- NaCsSe3 (#36): r2SCAN+rVV10 electrons per atom (filled shells, Cs 5p) 6.0, band centre from the valence band top (filled shells, Cs 5p) -8.20 eV, electrons per atom (filled shells, Se 4p) 4.5, band centre from the valence band top (filled shells, Se 4p) -2.21 eV